First-principles data

(100)-oriented BaCs₂O₇P₂ surface in P2₁/c, atoms: as cut by r2SCAN+rVV10 -> semilocal ionisation energy 5.21 eV, semilocal electron affinity -0.26 eV
(001)-oriented SbSe₂ surface in C2/m by r2SCAN+rVV10 -> semilocal ionisation energy 4.92 eV, semilocal electron affinity 4.04 eV
K2SnTe3 in P-1, (111) surface by r2SCAN+rVV10 (remark: about 0.8 eV less on a face of like energy) -> semilocal ionisation energy 4.69 eV, semilocal electron affinity 4.07 eV
BaZn2O3 in Immm, (011) surface by r2SCAN meta-GGA (remark: about 1.4 eV more on a face of like energy) -> semilocal ionisation energy 3.11 eV, semilocal electron affinity 1.01 eV
(010)-oriented CuInS₃Sn surface in Cmc2₁ by r2SCAN+rVV10 -> semilocal ionisation energy 4.65 eV, semilocal electron affinity 3.75 eV
Cu2HgSiSeS3 in Pmn21, (010) surface, against: water by r2SCAN+rVV10 -> semilocal ionisation energy 5.15 eV, semilocal electron affinity 4.49 eV
(201̄)-oriented B₃O₆Sb surface in C2 by r2SCAN meta-GGA -> semilocal ionisation energy 7.81 eV, semilocal electron affinity 3.35 eV
(0001)-oriented Bi₁₄S₈Te₁₃ surface in R3 by r2SCAN+rVV10 -> semilocal ionisation energy 4.87 eV, semilocal electron affinity 4.52 eV
(100)-oriented CdInPS surface in Pmn2₁ by r2SCAN+rVV10 -> semilocal ionisation energy 5.69 eV, semilocal electron affinity 4.56 eV
(100)-oriented double perovskite Ba₂MoNiO₆ surface by r2SCAN+U+rVV10 (remark: from the mean of two faces 2.7 eV apart; about 1.8 eV less on a face of like energy) -> semilocal ionisation energy 5.58 eV, semilocal electron affinity 2.84 eV
beta-Sr2SiO4 in P21/c, (001) surface by r2SCAN meta-GGA (remark: about 1.2 eV more on a face of like energy) -> semilocal ionisation energy 4.46 eV
(010)-oriented SnSr₂ surface in Pnma by r2SCAN+rVV10 -> semilocal ionisation energy 3.09 eV, semilocal electron affinity 2.64 eV